Calculated properties

| Formula | Symmetry | Case | Method | Remark | Result |
|---|---|---|---|---|---|
| Pt2AgGa2 | P4/mbm | (100) surface, 3.7 Å film | DFT (PBEsol) | - | γ$_{surf}$ 1.60 J/m^2 |
| calcium aluminum oxide (Ca$_3$AlO) | Pm$\bar{3}$m | Zn on the Ca site, site fraction 1/24 | DFT (PBEsol) | doubtful | substitutional energy 1.79 eV |
| niobium tin rhenium selenide (Nb$_2$SnReSe$_8$) | Cm | - | rev-vdW-DF2 | - | formation energy from the elements -0.53 eV per atom |
| titanium indium bismuth nitride (Ti$_4$InBiN$_2$) | P$\bar{6}$m2 | O on the N site, site fraction 1/8 | r2SCAN meta-GGA | - | substitutional energy -1.06 eV |
| Ga4GeSb2Te | I-42m | Cd substituting for Ga, 1 in 16 | DFT (PBEsol) | - | substitutional energy 0.60 eV |
| intermetallic Ir$_3$Co$_4$Pt | P4mm | Zn on the Ir site (site 2 of 3), x_Zn = 16.7% | optB88-vdW | - | DOS within ~0.4 eV of E$_F$ 1.280 states/eV per atom; spin polarisation near the Fermi level -24.80 %; net spin magnetic moment per cell 10.96 μ_B; largest atomic spin magnetic moment 1.651 μ_B |
| Co6Ga5Al | Cmmm | (010) surface, 18.1 Å film | HSE06 hybrid DFT | - | calculated E$_{gap}$ 0.00 eV |
| Y$_8$C$_3$NS$_4$ | R$\bar{3}$m | neutral Y interstitial, supercell of 32 atoms | r2SCAN meta-GGA | - | DOS within ~0.4 eV of E$_F$ 0.210 states/eV per atom |
| indium gallium aluminum nitride (InGa$_3$AlN$_5$) | R3m | neutral vacancy on the Ga sublattice (site 1 of 3), supercell of 40 atoms | DFT (PBEsol) | - | calculated energy gap between occupied and unoccupied states 0.000 eV |
| MnP-type PdSi | Pnma | (110) surface, 8.7 Å film | rev-vdW-DF2 | - | DOS within ~0.2 eV of E$_F$ 0.308 states/eV per atom |
| Sb$_2$Te$_3$ | P$\bar{3}$m1 | two-dimensional (2D) nanosheet, 1-layer-thick film | HISS | - | conduction band minimum below the vacuum level 4.13 eV |
| intermetallic Sc$_5$AuAl$_4$ (110) | P4/mmm | 9.5 Å thick film | r2SCAN meta-GGA | - | γ$_{surf}$ 1.34 J/m^2 |
| SnSb$_3$Te$_6$ | Cm | two-dimensional (2D) nanosheet, 2 layers thick | SOGGA | - | electron work function 4.76 eV |
| intermetallic Sc$_4$RhInGa$_2$ | R$\bar{3}$m | - | PET-OMat-S (machine-learned potential) | - | V/N 19.4 A^3/atom |
| intermetallic Ca$_3$Mg$_3$In$_2$Ga | P$\bar{6}$2m | - | PET-OMat-S (machine-learned potential) | without LO-TO splitting | maximum zone-center phonon frequency (no LO-TO splitting) 199 cm^-1 |
| Al$_2$Ga$_6$NP$_7$ | Pm | neutral vacancy on the Ga sublattice (site 4 of 6), 32-atom host supercell, chemical potentials taken from the elemental phases | DFT (PBEsol) | doubtful | E$_f$ 4.46 eV |
| CuGe | P63/mmc | neutral Ge vacancy, 32-atom cell, Ge-rich | BEEF-vdW | doubtful: it includes the strain energy of another functional's geometry | E$_f$ 0.60 eV |
| SrPd2In | R-3m | (11-20) surface, 11.5 Å film | r2SCAN+SOC | - | electron work function 3.63 eV |
| ordered InP$_{0.375}$As$_{0.625}$ | P3m1 | neutral vacancy on the As sublattice (site 4 of 5), 48-atom host supercell, chemical potentials taken from the elemental phases | DFT-LDA | doubtful: it includes the strain energy of another functional's geometry | E$_f$ 2.59 eV |
| niobium vanadium carbide (Nb$_4$VC$_5$) | - | (110)-cut slab, ~9 Å thick ({321} of the parent cubic lattice), outermost Nb replaced by Mo | HSE06 hybrid DFT | - | calculated E$_{gap}$ 0.00 eV |
| indium telluride (InTe) | Fm$\bar{3}$m | Pt on the In site, site fraction 1/16 | vdW-DF-C09 | doubtful: it includes the strain energy of another functional's geometry | substitutional energy 0.67 eV |
| BeMgGe$_2$P$_4$ | C2 | - | HSE06 hybrid DFT | - | E$_{onset}$ (α = 10 μm⁻¹) 2.996 eV; optical reflectance for 589 nm light 27.15 %; index of refraction n for 589 nm light 3.176; extinction coefficient at 589 nm 0.005; index of refraction n for 193 nm light 2.179; extinction coefficient at 193 nm 2.663 |
| MgZnSSe | Pm | - | r2SCAN meta-GGA | - | lattice parameter along the a axis 5.674 Å; unit-cell parameter b 3.997 Å; unit-cell edge length c 8.002 Å; lattice angle β of the conventional cell 90.04 ° |
| intermetallic ZrRuCoGa (110) | F$\bar{4}$3m | 6.5 Å thick film | r2SCAN meta-GGA | - | electron work function 4.19 eV |